Computed values

r2SCAN+SOC predicts that the (101) surface of Sc5RuAu4 [P4/mmm] (12.9 Å film) (remark: doubtful) has a density of states N(E) averaged over approximately EF ± 0.2 eV of 0.703 states/eV per atom.
r2SCAN predicts that Nb4Ta3C2N5 [P3m1] has a density of states N(E) averaged over approximately EF ± 0.4 eV of 0.362 states/eV per atom.